First-principles data

We ran SG4 on the (110) surface of AgCu6 in Immm (4.2 Å film) and found that its electron work function is 4.62 eV.

We ran DFT (r2SCAN) on a (110) film of Pt3Pd2 (about 8 Å thick ({100} on the underlying cubic axes), with Cu for the outermost Pd) and found that its N(E) within ~0.2 eV of E_F is 1.452 states/eV per atom.

We ran DFT (r2SCAN) on a (101) film of Zr3Fe2Au (about 9 Å thick (on the ordered crystal's own axes), with Co for the outermost Fe) and found that its magnetic moment is 0.31 Bohr magnetons per atom.

When the (1 0 0) surface plane of AuIn6Bi2 in P2/m (13.4 Å thick film) is calculated with WC, the calculated E_gap is 0.00 eV.

We ran PET-OMat-S (machine-learned potential) on Sb substituting for Hg (site 1 of 2) in MgHg2Zn2Te5 in R3m (1 in 8) and found that its substitution energy E_sub is 1.08 eV.

We ran HISS on the (1 1 0) surface plane of Hf2CrRh in P4/mmm (9.0 Å thick film) and found that its calculated E_gap is 0.00 eV.

We ran DFT (r2SCAN) on a neutral Ir-on-Mg antisite (next to 2 Ir and 7 Mg) in Mg6Ir in Cmcm (42-atom cell) and found that its N(E) within ~0.4 eV of E_F is 0.432 states/eV per atom.

When the (1 0 0) surface plane of LaIrAuGa2 in P4/nmm (4.3 Å thick film) is calculated with DFT (r2SCAN), the N(E) within ~0.2 eV of E_F is 0.428 states/eV per atom.